Simulation summary

When electrons in the conduction band of Ge2Sb2Te5 (GST225) [No. 8] is calculated with HSE06 + spin-orbit coupling, the Seebeck coefficient at 600 K (doping 1e+18 per cm³) is -37 μV/K, the Seebeck coefficient at 600 K (doping 1e+19 per cm³) is -45 μV/K, the Seebeck coefficient at 600 K (doping 1e+20 per cm³) is -88 μV/K and the Seebeck coefficient at 600 K (doping 1e+21 per cm³) is -36 μV/K. When free holes in SmAlGe [No. 109] is calculated with r2SCAN + spin-orbit coupling (remark: The undoped crystal's own electrons and holes change the coefficient by 10 μV/K or more up to 10²⁰ per cm³ at 300 K, up to 10²⁰ at 600 K and up to 10²¹ at 900 K, and the second set's often at heavier doping and lower temperature too. Those values, of which some even have their sign reversed, hang on the overlap, and on giving electrons and holes the same relaxation time. r2SCAN can close a real gap. In the DFT code and without spin-orbit coupling, HSE06 gives these bands no gap), the Seebeck coefficient at 600 K (doping 1e+18 per cm³) is 4 μV/K, the Seebeck coefficient at 600 K (doping 1e+19 per cm³) is 9 μV/K, the Seebeck coefficient at 600 K (doping 1e+20 per cm³) is 49 μV/K and the Seebeck coefficient at 600 K (doping 1e+21 per cm³) is 69 μV/K. When electrons in the conduction band of P-phase copper(I) tetrathiomolybdate is calculated with r2SCAN + spin-orbit coupling (remark: The undoped crystal's own electrons and holes change the coefficient by 10 μV/K or more up to 10¹⁸ per cm³ at 900 K, and the second set's often at heavier doping and lower temperature too. Those values hang on the gap, and on giving electrons and holes the same relaxation time. r2SCAN usually makes a gap too narrow. HSE06 gives these bands a gap of 1.82 eV), the Seebeck coefficient at 600 K (doping 1e+18 per cm³) is -709 μV/K, the Seebeck coefficient at 600 K (doping 1e+19 per cm³) is -511 μV/K, the Seebeck coefficient at 600 K (doping 1e+20 per cm³) is -316 μV/K and the Seebeck coefficient at 600 K (doping 1e+21 per cm³) is -145 μV/K. When free holes in BaGaSbO5 [No. 15] is calculated with r2SCAN + spin-orbit coupling, the Seebeck coefficient at 600 K (doping 1e+18 per cm³) is 776 μV/K, the Seebeck coefficient at 600 K (doping 1e+19 per cm³) is 578 μV/K, the Seebeck coefficient at 600 K (doping 1e+20 per cm³) is 379 μV/K and the Seebeck coefficient at 600 K (doping 1e+21 per cm³) is 183 μV/K. When free holes in Ag2HgSiTeSe3 [No. 8] is calculated with HSE06 + spin-orbit coupling, the Seebeck coefficient at 600 K (doping 1e+18 per cm³) is 664 μV/K, the Seebeck coefficient at 600 K (doping 1e+19 per cm³) is 466 μV/K, the Seebeck coefficient at 600 K (doping 1e+20 per cm³) is 271 μV/K and the Seebeck coefficient at 600 K (doping 1e+21 per cm³) is 91 μV/K. When electrons in the conduction band of SiO2 (silicon(IV) oxide) [No. 122] is calculated with HSE06 + spin-orbit coupling, the Seebeck coefficient at 600 K (doping 1e+18 per cm³) is -506 μV/K, the Seebeck coefficient at 600 K (doping 1e+19 per cm³) is -310 μV/K and the Seebeck coefficient at 600 K (doping 1e+20 per cm³) is -133 μV/K. We ran r2SCAN + spin-orbit coupling on holes in cubic Na3PSe4 [I-43m] and found that its Seebeck coefficient at 600 K (doping 1e+18 per cm³) is 642 μV/K, its Seebeck coefficient at 600 K (doping 1e+19 per cm³) is 444 μV/K, its Seebeck coefficient at 600 K (doping 1e+20 per cm³) is 253 μV/K and its Seebeck coefficient at 600 K (doping 1e+21 per cm³) is 105 μV/K. When electrons in the conduction band of Sr2ZnSbN [No. 11] is calculated with r2SCAN + spin-orbit coupling (remark: The undoped crystal's own electrons and holes change the coefficient by 10 μV/K or more up to 10¹⁸ per cm³ at 600 K and up to 10¹⁹ at 900 K, and the second set's often at heavier doping and lower temperature too. Those values, of which some even have their sign reversed, hang on the gap, and on giving electrons and holes the same relaxation time. r2SCAN usually makes a gap too narrow. HSE06 gives these bands a gap of 1.00 eV), the Seebeck coefficient at 600 K (doping 1e+18 per cm³) is -605 μV/K, the Seebeck coefficient at 600 K (doping 1e+19 per cm³) is -471 μV/K, the Seebeck coefficient at 600 K (doping 1e+20 per cm³) is -276 μV/K and the Seebeck coefficient at 600 K (doping 1e+21 per cm³) is -101 μV/K.